Within DD-r²SCANH with spin-orbit coupling, CsK<sub>7</sub>Si<sub>8</sub> (space group Pa-3) is found to have a difference between the lowest direct and fundamental band gaps (E<sub>dir</sub> − E<sub>g</sub>) in DD-r2SCANH of 0.02 eV.
Ti3VO6 (space group R-3) (double counting: following, kelvin: 1000, wavelength: 633) was studied in r²SCAN+DMFT at 1000 K with no U on the anions, where its paramagnetic gap from the DMFT optics calculation equals 0.0 eV, its DMFT reflectance at 633 nm equals 29 %, its DMFT absorption coefficient at 633 nm equals 28.4 per μm, its DMFT optical conductivity integrated up to 0.5 eV, normalized to the band-structure value equals 70 %, its DMFT solar absorptance of a flat metal surface equals 66 % and its visible light transmittance of a 10 nm metal film (DMFT) equals 74 %.
Li<sub>8</sub>P<sub>2</sub>Se (space group Immm) was studied in HSE06, where its calculated band gap equals 2.19 eV.
Within r²SCAN+rVV10, CsRbWMo<sub>2</sub>Tc<sub>3</sub>Sb<sub>3</sub>Se<sub>3</sub> (space group P2<sub>1</sub>/m) is found to have a formation enthalpy of -0.47 eV atom⁻¹.
Hf<sub>4</sub>Zr<sub>16</sub>O<sub>37</sub>S (space group P1) was studied in DD-r²SCANH with spin-orbit coupling, where its calculated band gap equals 2.60 eV.
Within r2SCAN, Hf2Zr2Tl2C3 (space group R-3m) (no spin) is found to have a mass per unit volume of 10.78 g/cc, a cohesive energy per atom of 6.47 eV atom⁻¹ and a Fermi-level density of states of 0.34 per eV per atom.
V<sub>9</sub>N<sub>4</sub> (space group R-3m) was studied in r2SCAN, where its mass per unit volume equals 6.17 g/cc, its energy relative to competing phases equals 19 meV per atom, its cohesive energy per atom equals 5.70 eV atom⁻¹ and its Fermi-level density of states equals 0.60 per eV per atom.
Sc2N (space group I4/m) was studied in r2SCAN, where its modulus of rigidity equals 53 GPa and its Young's modulus (Y) equals 132 GPa.